First-principles data

crystal; space group; case; theory; remark; CBM depth below vacuum [eV]
GeTiO3; R-3; sheet, 2 layers; LDA; -; 4.2
chalcopyrite silver aluminium diselenide (110) surface; #122; 6.3 Å thin film; HSE06@PBE; -; 4.4
GaAl2AsSb2; Imm2; (100) surface, 6.4 Å film; PBE+D3(BJ); -; 4.9
PbSnSe2 (100) surface; #129; 6.5 Å thin film; PBE0@PBE; -; 3.6
ordered Zr0.5Ti0.5O2 (001) surface; #12; 14.5 Å thin film; PBEsol; -; 4.0
scandium orthoaluminate (11-20) surface; #148; 10.0 Å thin film; r2SCAN; -; 2.5
In2SeS; R3m; sheet, 3 layers; optB88-vdW; doubtful; 4.9
Bi6Te6Se2S; -; sheet; rSCAN; -; 4.6
ordered In0.5Ga0.5S0.5Se0.5; #164; sheet, 2-layer stack; PBE+D3; -; 4.6
wulfenite (lead molybdenum oxide); #88; (001) face, 6.0 Å thin film; PBEsol; -; 4.1
ordered Hg0.4Zn0.6S0.8Se0.2 (010) surface; #44; 7.9 Å thin film; PBEsol; -; 4.4
ordered Sn0.25Si0.25Ge0.5 (110) surface; #122; 6.2-Å-thick slab passivated with hydrogen; HSE06@PBE; -; 3.1
aluminium arsenide; -; (110) film, roughly 14 angstroms thick; PBE; -; 4.4
Sb2SSeTe; #160; sheet, layer count 1; PBE+D3; doubtful; 5.0
ZrSSe; #156; sheet, 3-layer stack; rev-vdW-DF2; doubtful; 5.4
moly disulfide; -; W_Mo center in a sheet, sublattice concentration 1/12; HSE06@PBE; -; 3.7